Simulation summary

- ordered BeAs0.5P3.5 [P1, triclinic]: PET-OMAD-S (machine-learned potential) cell volume per atom 17.0 Å3/atom
- Cd2Sn2As2BiSb [C2]: r²SCAN minimum first-shell distance around Sn 2.668 Å, maximum distance from Sn to its first-shell neighbors 2.883 Å
- AlK3P2 [Ibam, orthorhombic]: PET-OMAD-S (machine-learned potential) heat of formation -0.50 eV per atom
- ordered In0.6Al0.4Sb [I-4m2, tetragonal]: PET-OMat-S (machine-learned potential) cell volume per atom 33.9 Å3/atom
- Mn2ScSi2 [I4/mmm, tetragonal]: MACE-MPA-0 (machine-learned potential) C44 77.18 GPa, polycrystalline Poisson's ratio ν (Hill average) 0.243
- AuRb2F [R-3m, rhombohedral]: PBEsol B0 18 GPa
- GaAl2Zn3Y6 [Immm, orthorhombic]: PBEsol cell volume per atom 22.2 Å3/atom
- ZnPb2SSe2 [P-3m1, trigonal], in the unit cell of Pb2SnSSe2: r²SCAN lowest Γ-point phonon frequency excluding acoustic modes (imaginary reported as negative) -86.08 1/cm
- Zn7S4Te3 [R3m, rhombohedral]: PET-OMat-S (machine-learned potential) B0 53 GPa
- TaCo2Al2 [Fmmm]: rVV10+SOC total magnetic moment per atom 0.53 Bohr magnetons per atom
- BaSrBiF [P4/nmm]: HSE06 calculated energy gap 1.29 eV
- In3NAsSb [P3m1, trigonal], uniaxially strained by +1% along [1-100], zero transverse strain: PBEsol (remark: doubtful) orientationally averaged unscreened plasma frequency 2.057 eV
- Cu3PSe4 [P-43m]: HSE03 longitudinal sound velocity vl (polycrystalline) 4.278 km s⁻¹, polycrystalline transverse sound velocity 2.180 km s⁻¹, Debye characteristic temperature from elastic data 264.1 K
- In3AlPAs3 [Pmm2], at 2 GPa: HSE06 (remark: without LO-TO splitting) highest Γ-point phonon frequency 398 1/cm
- InCu2 [C2/c, monoclinic], (010)-plane biaxial strain: -1.2%: r²SCAN maximum distance from In to its first-shell neighbors 2.909 Å, strain perpendicular to the (010) plane 1.296 %
- Sc2CsRbTe4 [P-6m2, hexagonal]: r²SCAN (remark: without LO-TO splitting) highest Γ-point phonon frequency 243 1/cm
- NbCu2Zn3 [P4/mmm]: PBEsol lowest Γ-point phonon frequency excluding acoustic modes (imaginary reported as negative) 107.6 1/cm, phonon-limited basal-plane resistivity at room temperature 10.47 μΩ cm, ρc (phonon-limited, 300 K) 16.71 μΩ cm, electron-phonon coupling constant λ 0.454, mean free path of electrons at room temperature 8.732 nm
- Cd2MgSSe2 [P3m1, trigonal]: RPA@r²SCAN heat of formation -0.99 eV per atom
- Ag2BaSe2 [I4/mmm, tetragonal]: MVS calculated smallest direct gap 1.684 eV
- NiRb2Br5 [I4mm, tetragonal]: PBE0 total magnetic moment per atom 0.12 Bohr magnetons per atom
- LiAlSe2 [R-3m]: r²SCAN mass per unit volume 4.264 g/cc, average nearest-neighbor distance ⟨dNN⟩ 2.611 Å, unit cell dimension a 3.685 Å, c 19.06 Å, average Li-site bond length (6 nearest neighbors) 2.751 Å
- Cu8SnSi [P4/m]: r²SCAN+SOC calculated energy gap 0.00 eV
- calcite calcium carbonate [R-3c, rhombohedral], (10-10)-plane biaxial strain: +2.25%: r²SCAN calculated smallest direct gap 5.762 eV
- V2Ti2C3N [Cmmm, orthorhombic]: HSE06 calculated energy gap 0.00 eV